First-principles data

Zr-doped GaAs (F-43m, 6.9×10²⁰ cm⁻³, 3.12% of Ga sites substituted), periodically repeated neutral dopants, lattice constants fixed at the undoped r2SCAN values, no SOC / TASK on r2SCAN geometries (remark: not checked against measurements) / calculated band center of the majority-spin Zr d states within the gap relative to E_VBM 1.42 eV / calculated E_min(Zr d, majority spin, gap) − E_VBM 1.34 eV / calculated top of the spin-majority Zr d states within the gap relative to the valence band maximum 1.53 eV / occupancy of the majority-spin Zr d-like gap state 50 % / Zr weight of the majority-spin Zr d level in the band gap 70 %